LaCuSb2 [P4/nmm] | r2SCAN | volume per atom 25 Å^3/atom
Sr4Se3Te [I4/mmm] | HSE06 | computed bandgap 2.9 eV
NiCo2Si2 [P3m1], on the lattice of NiCo2Ge2 | r²SCAN+rVV10 | electronic density of states near the Fermi level (within about 0.2 eV) 0.789 states/eV per atom
CsNa$_2$H$_3$ [Immm] | LDA | computed bandgap 2.6 eV
TaVAl [Imma] | PBEsol | electronic density of states near the Fermi level (within about 0.4 eV) 0.829 states/eV per atom
Cu$_3$Sn [P6$_3$/mmc], ε$_{biax}$ = +3% in the (11$\bar{2}$0) plane | PBEsol (remark: without LO-TO splitting) | maximum zone-center phonon frequency (no LO-TO splitting) 214 cm^-1
CaZr2Pt3 [P4/mmm] | PBEsol | basal-plane ρλ 9.247 10⁻¹⁶ Ω m² | ρ$_0$ × λ (∥ c) 21.48 10⁻¹⁶ Ω m² | ν$_H$ 0.348 | polycrystalline longitudinal elastic wave velocity v$_l$ 3.696 km/s | isotropic aggregate V$_S$ 1.786 km/s | elastic-constant Debye temperature T$_D$ 221.7 K
Ag$_6$Si [C2/m] | PBEsol | B$_0$ 117 GPa
SrZn$_2$Ag$_3$ [P6/mmm] | PBEsol | lowest ω$_{opt}$(Γ) (< 0 if imaginary) 57.82 cm^-1 | ρ$_{ab}$ (phonon-limited, 300 K) 11.71 uOhm cm | ρ$_c$ (phonon-limited, 300 K) 6.193 uOhm cm | electron-phonon coupling parameter 0.308 | electron mean free path λ (300 K) 14.01 nm
silica [P1] | PBEsol | mean high-frequency relative permittivity 2.060 | n$_∞$ (orientational average) 1.435 [experiment: SiO2 (amorphous): electronic permittivity 2.25, refractive index 1.46 (glass)]
Ga3In2N4Sb [Imm2] | PET-MAD-S 1.6 (machine-learned potential) | lowest ω$_{opt}$(Γ) (< 0 if imaginary) 35.50 cm^-1
L21 MnFe$_2$Si | HLE17 | electronic density of states near the Fermi level (within about 0.2 eV) 1.096 states/eV per atom | mean Fermi velocity ⟨v$_F$⟩ 2.769 10⁵ m/s | electron spin polarization in an energy window around E$_F$ -59.59 % | max. atomic spin moment m$_s$ 2.978 μB